DFT results

Calculations on Rb2TeO3 in C2/m with r2SCAN yield a theoretical density of 4.09 g cm⁻³, an energy relative to competing phases of 11 meV atom⁻¹ and an E_coh of 3.65 eV/atom.

Calculations on Li3Mo2N4 in R-3m, No. 166 with r2SCAN yield a theoretical density of 5.01 g cm⁻³, an E_coh of 4.55 eV/atom and a DOS at EF of 0.162 per eV per atom.